Calculated properties

the gas-phase protolysis NiCl2 + CH3C(O)OH → Ni(CH3C(O)O)Cl + HCl was studied in ωB97X-D3(BJ), where its internuclear separation of the reacting Ni–Cl bond in the first reactant equals 2.07 Å, its first-reactant Mayer bond order for the Ni–Cl bond that undergoes reaction equals 1.15, its Hirshfeld atomic charge on nickel in reactant 1 equals 0.41 e, its bond distance d(H–O) (reactant 2, reacting bond) equals 0.97 Å and its H-O Mayer BO (reacting bond, reactant 2) equals 0.95.